DFT (r2SCAN) gives a 2D slab of Sn₃GeS₄Se₄ an electron affinity χ of 5.4 eV.

DFT (LDA) gives the (110) surface of Pb3SnS2Se2 [P4/mmm] (11.9 Å film) an electron affinity χ of 3.5 eV.

vdW-DF3-opt2 gives a (110)-oriented Ba₂V₂O₇ surface [C2/m] (d_slab = 18.5 Å) an electron affinity χ of 2.4 eV.

DFT-PBEsol predicts that a (100) slab of KCuO₂ (about 9 Å thick, with sodium in place of the outermost potassium) has an electron affinity χ of 4.3 eV.

HISS predicts that the (11-20) surface of CsCrSe2 [R-3m] (7.7 Å film) has an electron affinity χ of 2.7 eV.

TASK predicts that a 2D slab of WTe₂ [P6̄m2] (3-layer stack) has an electron affinity χ of 3.4 eV.

DFT (LDA) gives a (11-20) film of HgGeS (about 9 Å thick) an electron affinity χ of 4.5 eV.

hybrid DFT (HSE06) predicts that a (110)-oriented Na₅H₄F surface [C2/m] (d_slab = 9.5 Å) has an electron affinity χ of 1.1 eV.

HSEsol gives the (010) surface of CdZnO2 [Pna21] (13.7 Å film) an electron affinity χ of 4.8 eV.

SG4 predicts that a 2D slab of Ge₂STe [Pmc2₁] (layer count 1) has an electron affinity χ of 3.3 eV.

hybrid DFT (HSE06) gives a (112̄0)-oriented KBiSSe surface [R3m] (d_slab = 10.4 Å) an electron affinity χ of 2.9 eV.

DFT (r2SCAN) gives a (110)-oriented CaGaI₃ surface [C2/m] (d_slab = 12.9 Å) an electron affinity χ of 2.6 eV.

DFT (r2SCAN) gives neutral V_{Se} (next to 3 Ga) in a sheet of InGa₃Se₃S (supercell size: 48 atoms) (remark: doubtful) an electron affinity χ of 4.4 eV.

MGGAC predicts that a (110)-oriented PdCrO₄ surface [I4₁md] (d_slab = 6.7 Å) has an electron affinity χ of 6.7 eV.

DFT-PBEsol gives a (100)-oriented Sr₄PbSe₅ surface [I4/m] (d_slab = 9.8 Å) an electron affinity χ of 2.3 eV.

TM predicts that a (112̄0)-oriented KNaPH surface [P3m1] (d_slab = 14.9 Å) has an electron affinity χ of 1.9 eV.

r²SCAN-L predicts that a (010) slab of Ag₂PdF₄ (with a thickness of about 9 Å, orientation given in the ordered crystal's own axes) has an electron affinity χ of 4.6 eV.

r²SCAN+D3(BJ)-ATM predicts that a (110)-oriented Fr₂RbLuF₆ surface [Fm3̄m] (d_slab = 10.2 Å) has an electron affinity χ of 1.4 eV.

HLE16 gives a (010)-oriented Cs₂TlAs surface [Amm2] (d_slab = 5.6 Å) an electron affinity χ of 1.1 eV.

DFT (r2SCAN) gives a (100)-oriented Sc₂Se₃ surface [P2₁/m] (d_slab = 13.0 Å) an electron affinity χ of 5.5 eV.

r²SCAN+D3(BJ) gives a 2D slab of HfS₂ [R3̄m] (layer count 1) an electron affinity χ of 5.1 eV.

hybrid DFT (HSE06) gives a (010)-oriented RbCo₃O₆ surface [C2/m] (d_slab = 4.2 Å) (remark: doubtful) an electron affinity χ of 5.3 eV.

PBEsol+D3(BJ) gives a (112̄0)-oriented CsLaTe₂ surface [R3m] (d_slab = 4.7 Å) an electron affinity χ of 2.4 eV.

r²SCAN+SOC gives a (010)-oriented Na₃ErCl₆ surface [P2₁/c] (d_slab = 3.6 Å) an electron affinity χ of 6.0 eV.

hybrid DFT (HSE06) gives a (010)-oriented AgTl₂CrCl₆ surface [C2/m] (d_slab = 10.3 Å) an electron affinity χ of 4.5 eV.

HSE12s gives a (11-20) film of HgAsP (about 9 Å thick (on the ordered crystal's own axes)) (remark: doubtful: this k-mesh is coarse for a metal) an electron affinity χ of 4.5 eV.

DFT (r2SCAN) predicts that a (010)-oriented TiSi₃C₄ surface [Cm] (d_slab = 6.3 Å) has an electron affinity χ of 3.6 eV.

DFT (r2SCAN) predicts that a (010)-oriented KLiBr₂ surface [Cmcm] (d_slab = 14.5 Å) has an electron affinity χ of 2.0 eV.

DFT (LDA) gives a (100)-oriented LiMgBN₂ surface [I4̄m2] (d_slab = 11.3 Å) an electron affinity χ of 2.6 eV.

HISS gives a (010)-oriented Ag₂TeS₂Se surface [Cmc2₁] (d_slab = 4.2 Å) an electron affinity χ of 3.6 eV.

rev-vdW-DF2 gives a (110)-oriented KNa₂Sb surface [Fm3̄m] (d_slab = 10.9 Å) an electron affinity χ of 2.9 eV. In the lab, KNa2Sb (cubic, Fm-3m) shows an electron affinity of 1 eV (p-type).

DFT (LDA) gives a 2D slab of VTe₂H [R3m] (layer count 1) an electron affinity χ of 4.3 eV.